Computed values

We ran DD-r2SCAN on Sn on Zn's site in ZnTe (F-43m) (in its lowest form at each charge) (remark: not checked against measurements) and found that its (+/2+) level relative to the valence band maximum is 0.77 eV, its dε(+2/+1)/dP, referenced to the VBM is 1 meV/GPa and its pressure dependence of the (+2/+1) level depth below E_C, d(E_C − E_T)/dP is 105 meV/GPa.
When the S–vacancy complex (SN–VAl) in wurtzite AlN (lowest formation energy configuration for each q) is calculated with r2SCAN meta-GGA (remark: not checked against measurements), the (2−/−) level relative to the valence band maximum is 1.99 eV, the dε(-1/-2)/dP, referenced to the VBM is 5 meV/GPa and the pressure dependence of the (-1/-2) level depth below E_C, d(E_C − E_T)/dP is 37 meV/GPa.
When interstitial Au in ferroelectric LiNbO3 (R3c) is calculated with DD-RSH-CAM (remark: a lower state may be missing; spin-orbit coupling matters here, and is left out; less sure for a partly filled d or f shell; the guest may have taken a host atom's site; this method missed its lab check), the (+/3+) level relative to the valence band maximum is 2.92 eV and the (+/3+) level's depth below the conduction band minimum is 3.27 eV.
We ran PBEsol on r2SCAN geometries on an Ni atom dissolved interstitially in amorphous InGaZnO4 (cell average, taking the minimum-energy configuration from each cell) (remark: not checked against measurements; a learned potential made the glass) and found that its (2+/3+) level relative to the valence band maximum is 0.69 eV.
When interstitial C next to interstitial N in diamond cubic Si (Fd-3m) (net spin 1 μB at charge 0 and 0 μB at charge -1) is calculated with HISS (remark: this method missed its lab check), the (−/0) level relative to the valence band maximum is 1.11 eV and the (−/0) level's depth below the conduction band minimum is 0.31 eV.
When Ru substituting for Sn (RuSn) in tetragonal SnZn2O4 (#91) is calculated with r2SCAN with HSE06 band edges (remark: not converged with the cell's size; less sure for a partly filled d or f shell; the carriers may be the host's own; a charge may not be stable; the host's gap may be too narrow), the (+/2+) level relative to the valence band maximum is 0.55 eV and the (+/2+) level's depth below the conduction band minimum is 2.72 eV.
We ran DD-r2SCAN on the In–H complex (In_Ga–H_i) in wurtzite GaN (#186) (total magnetic moment 1 μB for q = 0 and 0 μB for q = -1, metastable configuration at q = 0) (remark: one charge is never the lowest (negative U); the pair isn't bound at some charges) and found that its (−/0) level relative to the valence band maximum is 2.14 eV and its (−/0) level's depth below the conduction band minimum is 1.55 eV.
We ran G0W0@r2SCAN + r2SCAN relaxation energies on an interstitial Si atom (Si_i) in hexagonal La2O3 (#164) (remark: r2SCAN misplaces the host's 4f levels; a lower state may be missing; an unsure finite-size correction; the host's gap may be too narrow; not converged with the cell's size; not checked against measurements) and found that its (2+/4+) level relative to the valence band maximum is 3.68 eV.
When the N–Sr complex (NO–SrHf) in ferroelectric orthorhombic HfO2 (lowest formation energy configuration for each q) is calculated with HSE06 hybrid DFT (remark: not checked against measurements), the (−/0) level relative to the valence band maximum is 2.23 eV, the dε(0/-1)/dP, referenced to the VBM is -16 meV/GPa and the pressure dependence of the (0/-1) level depth below E_C, d(E_C − E_T)/dP is 25 meV/GPa.
When Pb on Mg's site in MgZn7Se8 (F-43m) (an ordered alloy) is calculated with G0W0@r2SCAN + r2SCAN relaxation energies (remark: spin-orbit coupling matters here, and is left out; the host's gap may be too narrow; not converged with the cell's size; not checked against measurements), the (+/2+) level relative to the valence band maximum is 0.71 eV and the (0/+) level relative to the valence band maximum is 1.32 eV.
We ran G0W0@r2SCAN + r2SCAN relaxation energies on an interstitial Pt atom (Pt_i) in B-Nb2O5 (remark: a lower state may be missing; spin-orbit coupling matters here, and is left out; less sure for a partly filled d or f shell; an unsure finite-size correction; a charge may not be stable; the host's gap is unsure; not converged with the cell's size; not checked against measurements) and found that its (4+/5+) level relative to the valence band maximum is 0.30 eV.
We ran r2SCAN meta-GGA on Tc substituting for Mg (TcMg) in cubic MgO (#225) (μ_tot(q = +2) = 3 μB, μ_tot(q = +1) = 2 μB) (remark: this method missed its lab check) and found that its (+/2+) level relative to the valence band maximum is 2.34 eV and its (+/2+) level's depth below the conduction band minimum is 3.35 eV.
We ran G0W0@r2SCAN + r2SCAN relaxation energies on Bi substituting for Si (BiSi) in zircon-type HfSiO4 (remark: spin-orbit coupling matters here, and is left out; an unsure finite-size correction; may be too deep; the carriers may be the host's own; a charge may not be stable; the host's gap may be too narrow; not converged with the cell's size; not checked against measurements) and found that its (4−/3−) level relative to the valence band maximum is 7.20 eV and its (5−/4−) level relative to the valence band maximum is 7.12 eV.
When Li substituting for Al (LiAl) in cubic ordered AlSb0.125As0.875 (#216) (ordered alloy, 16e Wyckoff site, 4-fold As coordination, average bond length 2.48 Å) is calculated with HSE06 hybrid DFT (remark: may be too deep), the (2−/−) level relative to the valence band maximum is 0.42 eV and the (2−/−) level's depth below the conduction band minimum is 1.24 eV.
When Au substituting for Al (AuAl) in monoclinic Al3YN4 (#8) (ordered alloy, Wyckoff position 2a, coordinated by 4 N at an average distance of 1.96 Å) is calculated with DD-RSH-CAM (remark: spin-orbit coupling matters here, and is left out; less sure for a partly filled d or f shell; the carriers may be the host's own; a charge may not be stable), the (3+/4+) level relative to the valence band maximum is 0.75 eV and the (3+/4+) level's depth below the conduction band minimum is 3.51 eV.
When Hf substituting for Mg (HfMg) in tetragonal ordered Mg0.5Zn0.5Se (#115) (chemically ordered alloy) is calculated with DD-RSH-CAM (remark: spin-orbit coupling matters here, and is left out; less sure for a partly filled d or f shell), the (+/2+) level relative to the valence band maximum is 2.31 eV and the (+/2+) level's depth below the conduction band minimum is 1.44 eV.
When Cd on Ga's site next to Cd on Ga's site in zinc-blende GaP (F-43m) (in its lowest form at each charge) is calculated with HSE06 hybrid DFT (remark: the pair may not be bound; not checked against measurements), the (2−/−) level relative to the valence band maximum is 0.60 eV, the dε(-1/-2)/dP, referenced to the VBM is 5 meV/GPa and the pressure dependence of the (-1/-2) level depth below E_C, d(E_C − E_T)/dP is -25 meV/GPa.
When an Mo atom dissolved interstitially in amorphous ZrO2 (cell average, taking the minimum-energy configuration from each cell) is calculated with r2SCAN meta-GGA (remark: not checked against measurements; a learned potential made the glass), the (5+/6+) level relative to the valence band maximum is 1.17 eV, the (4+/5+) level relative to the valence band maximum is 1.64 eV and the (3+/4+) level relative to the valence band maximum is 2.31 eV.
We ran r2SCAN meta-GGA on an Ge atom dissolved interstitially in amorphous Si2N2O (cell average, taking the minimum-energy configuration from each cell) (remark: not checked against measurements; a learned potential made the glass; the guest binds to a flaw of the glass in some cells) and found that its (0/2+) level relative to the valence band maximum is 1.00 eV.
We ran HISS on O on N's site next to interstitial H in beta-Si3N4 (P63/m) (on the N site with 3 Si neighbours at a mean 1.74 Å, net spin 1 μB at charge -1 and 0 μB at charge -2, in a metastable form at charge -1) (remark: one charge is never the lowest (negative U); it has rearranged away from the named sites; the pair isn't bound at some charges; this method missed its lab check) and found that its (2−/−) level relative to the valence band maximum is 4.58 eV and its (2−/−) level's depth below the conduction band minimum is 2.05 eV.
We ran HSE06 hybrid DFT on Li on Zr's site in HfZrO4 (P-1) (an ordered alloy) (remark: a charge may not be stable; the host's gap may be too narrow) and found that its (0/+) level relative to the valence band maximum is 1.51 eV, its (0/+) level's depth below the conduction band minimum is 3.93 eV, its (−/0) level relative to the valence band maximum is 1.59 eV and its (−/0) level's depth below the conduction band minimum is 3.86 eV.
We ran G0W0@r2SCAN + r2SCAN relaxation energies on Pt substituting for Zn (PtZn) in cubic ordered Mg0.25Zn0.75Se (#215) (chemically ordered alloy) (remark: spin-orbit coupling matters here, and is left out; less sure for a partly filled d or f shell; a charge may not be stable; the host's gap may be too narrow; not converged with the cell's size; not checked against measurements) and found that its (2−/−) level relative to the valence band maximum is 2.57 eV.
When Ga on Al's site next to a vacancy of O in alpha-Al2O3 (R-3c) (in its lowest form at each charge) is calculated with DD-r2SCAN (remark: its two charges lie on unlike sites or axes; not checked against measurements), the (0/2+) level relative to the valence band maximum is 4.29 eV, the dε(+2/0)/dP, referenced to the VBM is -15 meV/GPa and the pressure dependence of the (+2/0) level depth below E_C, d(E_C − E_T)/dP is 66 meV/GPa.
We ran r2SCAN with HSE06 band edges on Ru substituting for Al (RuAl) in cubic ordered Ga0.75Al0.25P (#215) (chemically ordered alloy) (remark: less sure for a partly filled d or f shell) and found that its (0/+) level relative to the valence band maximum is 1.12 eV, its (0/+) level's depth below the conduction band minimum is 1.16 eV, its (−/0) level relative to the valence band maximum is 1.48 eV and its (−/0) level's depth below the conduction band minimum is 0.81 eV.
We ran HISS on an interstitial H atom (H_i) in alpha-CaF2 (μ_tot(q = +1) = 0 μB, μ_tot(q = 0) = 1 μB) (remark: one charge is never the lowest (negative U); this method missed its lab check) and found that its (0/+) level relative to the valence band maximum is 7.12 eV and its (0/+) level's depth below the conduction band minimum is 3.47 eV.
When the vacancy–H complex (V_Ga–H_i) in zinc-blende GaAs (μ_tot(q = 0) = 2 μB, μ_tot(q = -1) = 1 μB) is calculated with HISS (remark: the spin is unsure; this method missed its lab check), the (−/0) level relative to the valence band maximum is 0.34 eV and the (−/0) level's depth below the conduction band minimum is 1.38 eV.
We ran HSE06 hybrid DFT on Bi on Ga's site in GaAlSb2 (P-4m2) (an ordered alloy) (remark: spin-orbit coupling matters here, and is left out; a charge may not be stable) and found that its (+/2+) level relative to the valence band maximum is 0.09 eV and its (+/2+) level's depth below the conduction band minimum is 1.00 eV.
We ran r2SCAN meta-GGA on F on O's site next to Sn on Si's site in alpha-quartz SiO2 (P3221) (in its lowest form at each charge) (remark: not checked against measurements) and found that its (0/+) level relative to the valence band maximum is 2.91 eV, its dε(+1/0)/dP, referenced to the VBM is 143 meV/GPa and its pressure dependence of the (+1/0) level depth below E_C, d(E_C − E_T)/dP is -50 meV/GPa.
We ran HSE06 hybrid DFT on H on F's site in orthorhombic YF3 (Pnma) (on the 8d site with 3 Y + 8 F neighbours at a mean 2.55 Å) (remark: the carriers may be the host's own; a charge may not be stable; the host's gap may be too narrow) and found that its (2−/0) level relative to the valence band maximum is 9.47 eV, its (2−/0) level's depth below the conduction band minimum is 0.75 eV, its (3−/2−) level relative to the valence band maximum is 9.55 eV and its (3−/2−) level's depth below the conduction band minimum is 0.68 eV.
When the Ge–N complex (GeIn–NO) in c-In2O3 (lowest formation energy configuration for each q) is calculated with DD-r2SCAN (remark: its two charges lie on unlike sites or axes; not checked against measurements), the (0/3+) level relative to the valence band maximum is 1.96 eV, the dε(+3/0)/dP, referenced to the VBM is -26 meV/GPa and the pressure dependence of the (+3/0) level depth below E_C, d(E_C − E_T)/dP is 62 meV/GPa.
When interstitial O in a non-crystalline In-Ga-Zn mixed oxide (In:Ga:Zn = 5:1:6 by moles of metal) (site stable as a peroxide at charge 0, O coordinated by Zn (1.97 Å) and Zn (1.99 Å), its partner O by In (2.15 Å) and In (2.24 Å)) is calculated with HSE06 (relaxed in HSE06) (remark: a learned potential made the glass; not checked against measurements, and a related check on crystals missed; one site in one model; includes a lasting rearrangement of the glass), the (2−/0) level relative to the valence band maximum is 1.65 eV.
We ran HSE06 hybrid DFT on Cd substituting for Ba (CdBa) in tetragonal perovskite TiBaO3 (remark: the perfect host is probably unstable at 0 K; the carriers may be the host's own; a charge may not be stable; the host's gap is unsure) and found that its (0/2+) level relative to the valence band maximum is 0.66 eV and its (0/2+) level's depth below the conduction band minimum is 2.69 eV.